Simulation summary

Formula; Symmetry; Case; Theory; Remark; Result
Na(N2H4)2(BH4); Cc, #9; -; r²SCAN; -; "powder SHG coefficient 0.13 pm/V; largest second-harmonic generation d coefficient for all-parallel polarisations 0.24 pm/V; Miller's ratio 0.055 pm/V"
HgGa4As4S; R3m, #160; -; HSE06 + SOC; -; "intrinsic Seebeck coefficient at 600 K with DOS scattering -849 μV/K; intrinsic Seebeck coefficient at 900 K with DOS scattering -566 μV/K"
BaGaF5; P212121, #19; -; r²SCAN; signs depend on the cell's orientation; "Pockels coefficient r52 -0.64 pm/V; Pockels coefficient r41 -0.39 pm/V; Pockels coefficient r63 -0.19 pm/V"
BaPdO3; P63cm, #185; -; r²SCAN; -; "one-dimensional r.m.s. amplitude of vibration of barium atoms at 0 K 0.039 Å; one-dimensional r.m.s. amplitude of vibration of palladium atoms at 0 K 0.032 Å; one-dimensional r.m.s. amplitude of vibration of oxygen atoms at 0 K 0.057 Å"
BaSiTeO6; P312, #149; -; r²SCAN; -; "pressure dependence ∂νi/∂P of the highest-frequency vibration 4.9 cm-1/GPa; Grüneisen parameter γi of the highest-wavenumber mode 0.73; γ_min for phonon modes with ω ≥ 50 cm-1 0.06; K0 110 GPa"
MnTaO4; P-1, #2; -; r2SCAN+U; -; "mean phonon frequency ⟨ω⟩ for Mn atoms 272 1/cm; mean phonon frequency ⟨ω⟩ for Ta atoms 174 1/cm; mean phonon frequency ⟨ω⟩ for O atoms 461 1/cm"
LaCo2B2; I4/mmm; -; r²SCAN; -; "rms thermal displacement of La atoms parallel to c at 298 K 0.074 Å; 298 K rms displacement ⟨u_⊥c²⟩^(1/2) of lanthanum atoms 0.078 Å; rms thermal displacement of Co atoms parallel to c at 298 K 0.070 Å; 298 K rms displacement ⟨u_⊥c²⟩^(1/2) of cobalt atoms 0.053 Å; rms thermal displacement of B atoms parallel to c at 298 K 0.087 Å; 298 K rms displacement ⟨u_⊥c²⟩^(1/2) of boron atoms 0.067 Å"
Ag2S2O7; P-1, #2; electron transport; r2SCAN + SOC; -; "absolute Seebeck coefficient S(T = 600 K) at doping level N = 1e+18 cm⁻³ -496 μV/K; absolute Seebeck coefficient S(T = 600 K) at doping level N = 1e+19 cm⁻³ -300 μV/K; absolute Seebeck coefficient S(T = 600 K) at doping level N = 1e+20 cm⁻³ -125 μV/K"